Computed values

With r2SCAN+rVV10, we obtain for Si in place of Hf paired with a vacancy of O at the 180° domain wall on (010) in polar orthorhombic (Pca21) HfO2 (with the tetragonal pattern kept and the polar layers in register, charge 0, defect at (0, 0, 0) and (0.25, -0.25, 0.25) of the non-polar parent's cell, 3-fold O site, one defect per 53 Å² of wall) (remark: not checked against measurements; the defect partly reverses its neighbours) a size of its energy difference between the two domains of 0.405 eV.